{"formula": "*CH₃OH → *CH₂OH + *H on CO*-precovered Ir(211), 9.1 CO* nm⁻²", "case": "1.09 nm² surface supercell", "xc": "harmonic transition-state theory on optB88-vdW//rev-vdW-DF2", "remark": "the same calculation in rev-vdW-DF2 missed its lab check on clean surfaces' barriers", "log10 of the forward rate constant in s⁻¹ at 200 °C": 2.4, "log10 of the forward rate constant in s⁻¹ at 300 °C": 4.1, "log10 of the forward rate constant in s⁻¹ at 400 °C": 5.3, "log₁₀ of the reaction probability per gas-surface collision at 300 °C, without blocking by the layer": -7.0}
{"formula": "decomposition of chemisorbed or physisorbed CHNH₂ to surface-bound CNH₂ and H on Co/Si-terminated CoSi₂(110)", "xc": "harmonic transition-state theory on optB88-vdW//rev-vdW-DF2", "remark": "the same calculation in rev-vdW-DF2 missed its lab check on barriers", "log10 of the forward rate constant in s⁻¹ at 200 °C": 4.6, "log10 of the forward rate constant in s⁻¹ at 300 °C": 6.2, "log10 of the forward rate constant in s⁻¹ at 400 °C": 7.4, "log10 of the reverse rate constant in s⁻¹ at 300 °C, per site at unit coverages": 8.8}
{"formula": "*RuOF₄ → *RuOF₃ + *F on NH*-precovered Ru(0001), 7.9 NH* nm⁻²", "case": "1.02 nm² surface supercell", "xc": "harmonic transition-state theory on RPBE//rev-vdW-DF2", "remark": "the layer rearranges into a higher form than its reference, and a lower one may exist; the barrier may be too high, as the path starts above the reactants' lowest state; may be too fast, as any rise to the separated fragments isn't counted", "log10 of the forward rate constant in s⁻¹ at 200 °C": 6.4, "log10 of the forward rate constant in s⁻¹ at 300 °C": 7.6, "log10 of the forward rate constant in s⁻¹ at 400 °C": 8.4}
{"formula": "the reaction N2H4* → NH2NH* + H* on Rh(211) precovered with 1.7 (EtCp) per nm²", "case": "1.78 nm² cell", "xc": "harmonic transition-state theory on RPBE//rev-vdW-DF2", "log10 of the forward rate constant in s⁻¹ at 200 °C": 6.6, "log10 of the forward rate constant in s⁻¹ at 300 °C": 7.7, "log10 of the forward rate constant in s⁻¹ at 400 °C": 8.6, "log10 of the reverse rate constant in s⁻¹ at 300 °C, per site at unit coverages": 3.0}
{"formula": "detachment of the CCHCHCHCH ring from Mo(cyclo[CCHCHCHCH])* on Mo(110), with both the ring and Mo remaining adsorbed", "xc": "harmonic transition-state theory on optB88-vdW//rev-vdW-DF2", "remark": "the same calculation in rev-vdW-DF2 missed its lab check on barriers; an adsorbate's ring lies on the surface, and has nearly left its metal; the saddle has no imaginary mode on a rigid slab", "log10 of the forward rate constant in s⁻¹ at 200 °C": 10.4, "log10 of the forward rate constant in s⁻¹ at 300 °C": 10.7, "log10 of the forward rate constant in s⁻¹ at 400 °C": 10.9}
{"formula": "reaction Ti(N(CH3)2)3(Cp)* → Ti(CH3NCH2)(N(CH3)2)2(Cp)* + H* on Si-terminated C54-TiSi2(111) precovered with 2.8 (Cp) per nm²", "case": "1.82 nm² surface supercell", "xc": "harmonic transition-state theory on RPBE//rev-vdW-DF2", "remark": "may be too fast, as any rise to the separated fragments isn't counted; the reactant is unbound in this method, so this means little", "log10 of the forward rate constant in s⁻¹ at 200 °C": -5.4, "log10 of the forward rate constant in s⁻¹ at 300 °C": -2.5, "log10 of the forward rate constant in s⁻¹ at 400 °C": -0.4}
{"formula": "decomposition of chemisorbed or physisorbed AlH₃ to surface-bound AlH₂ and H on Al/Ru-terminated RuAl(110)", "xc": "harmonic transition-state theory on rev-vdW-DF2", "remark": "this method missed its lab check on barriers", "log10 of the forward rate constant in s⁻¹ at 200 °C": 12.3, "log10 of the forward rate constant in s⁻¹ at 300 °C": 12.5, "log10 of the forward rate constant in s⁻¹ at 400 °C": 12.6, "log10 of the reaction probability per incident gas molecule at 300 °C": 0.0}